tetragonal PbSn (I-4m2, #119)
functional: r2SCAN meta-GGA
cell volume per atom: 30.0 A^3/atom

cristobalite-type boron phosphate, +0.5% uniaxial strain along [100]
functional: r2SCAN+D4
CBM effective mass: 0.56 m0

rhombohedral GaAl5N6 (R3, #146)
functional: SevenNet-l3i5+D3(BJ) (machine-learned potential)
B_0: 200 GPa

trigonal Ba4SrV5O14 (P-3m1, #164)
functional: PBE+U
enthalpy of formation: -2.85 eV per atom

Al5PAs4 (R3m)
functional: r2SCAN meta-GGA
theoretical bandgap: 1.74 eV

CuPt-ordered In0.5Ga0.5As
functional: r2SCAN meta-GGA
cell length a: 4.165 Å
cell parameter along the c axis: 20.47 Å
calculated density: 5.418 g/cm^3
average nearest-neighbour interatomic distance: 2.502 Å

CoPtCu (P3m1), +4.5% biaxial strain in the (0001) plane
functional: r2SCAN meta-GGA
density of states within about 0.2 eV of the Fermi energy: 0.816 states/eV per atom
average Fermi velocity: 3.678 10⁵ m/s
spin polarization near the Fermi level: -57.20 %
maximum spin magnetic moment on a single atom: 2.178 μ_B

LaLuAl2O6 (R32), +2.4% biaxial strain in the (0001) plane, other dimensions held
functional: DFT (PBEsol)
remark: doubtful
strain energy: 17.95 meV/atom

rhombohedral Al2PBi (R3m, #160), -0.75% biaxial strain in the (11-20) plane
functional: PET-OMat-S (machine-learned potential)
strain energy: 1.081 meV/atom
average in-plane stress (σ_xx + σ_yy)/2 (tensile > 0): -0.841 GPa

monoclinic Sc2TaVAl2As2 (Pm, #6)
functional: DFT (PBEsol)
cell length a: 5.220 Å
lattice parameter b: 3.759 Å
cell parameter along the c axis: 6.796 Å
calculated density: 6.545 g/cm^3
average nearest-neighbour interatomic distance: 2.583 Å
β (conventional cell): 90.39 deg

alpha-yttrium trialuminide, -1.2% biaxial strain in the (0001) plane
functional: DFT (PBEsol)
strain perpendicular to the (0001) plane: 0.577 %

monoclinic RuPtNi2Al8 (C2, #5)
functional: DFT (PBE)
cell volume per atom: 15.3 A^3/atom

CoSb2Te4, sheet, -1.5% biaxial strain in its plane
functional: DFT (PBE)
WF: 4.02 eV

cubic rhenium trioxide, -1% uniaxial strain along [001]
functional: MACE-MPA-0 (machine-learned potential)
remark: without LO-TO splitting
highest optical phonon frequency at Γ: 753 cm^-1

Hg2SSe (Cm), +2.4% biaxial strain in the (010) plane
functional: DFT-LDA
cell volume per atom: 26.9 A^3/atom

monoclinic Zr2NbCN2 (Pm, #6)
functional: DFT (PBEsol)
cell volume per atom: 12.5 A^3/atom

monoclinic Rb2Cr2O7 (rubidium dichromate) (C2/c, #15), -1.5% uniaxial strain along [010]
functional: DFT-LDA
remark: doubtful
CBM effective mass: 5.74 m0

BaSrO4 (I422)
functional: PBEsol+D3
cell volume per atom: 14.7 A^3/atom

BiScSTe2, nanosheet, +2% biaxial strain in its plane
functional: HSE06 hybrid DFT
remark: doubtful
E_vac − E_VBM: 6.47 eV

Mo5Ag (P2/m)
functional: MACE-MPA-0 (machine-learned potential)
remark: without LO-TO splitting
highest optical phonon frequency at Γ: 189 cm^-1

rhombohedral LuMnNi4In2 (R-3m, #166)
functional: DFT (PBE)
cell volume per atom: 15.3 A^3/atom

orthorhombic Sr2HfTiO6 (Amm2, #38)
functional: MACE-MPA-0 (machine-learned potential)
Voigt–Reuss–Hill shear modulus: 78.71 GPa
modulus of elasticity (Hill average): 197.5 GPa
Poisson's ratio (Voigt–Reuss–Hill average): 0.255
longitudinal acoustic velocity (polycrystalline average): 6.237 km/s
aggregate shear-wave velocity V_S: 3.578 km/s
θ_D^el: 497.7 K

trigonal RuCoVSi6 (P3m1, #156)
functional: r2SCAN meta-GGA
density of states within about 0.2 eV of the Fermi energy: 0.476 states/eV per atom

rhombohedral ordered In0.5Ga0.5Se (R3m, #160)
functional: rev-vdW-DF2
remark: doubtful: the gap is so narrow that the bands may be inverted
CBM effective mass: 0.06 m0